First-principles data

An O atom (bonded to 2 In and 2 Zn; 3.58 Å from the defect) at an O vacancy holding one H (charge -1; as H on metal; the missing O was bonded to 1 Ga and 2 Zn; nearest metals Ga at 1.8 Å, Zn at 2.0 Å, Zn at 2.7 Å, Ga at 3.0 Å and Ga at 3.3 Å) in non-crystalline InGaZnO4 formed by cooling at 3 kelvin per picosecond was studied in r²SCAN (remark: not checked against measurements; a learned potential made the glass; metals trap two of the electrons, and in HSE06 such forms are almost never as stable as charge +1; includes a lasting rearrangement of the glass; without the cell's charged background, about 0.2 eV higher per unit of positive charge; with the core hole its sign may differ), where its initial-state oxygen 1s core-electron binding energy minus its mean value in the film without defects equals -0.29 eV and its initial-state ΔBE(O 1s) vs. the same atom without the defect equals -0.44 eV.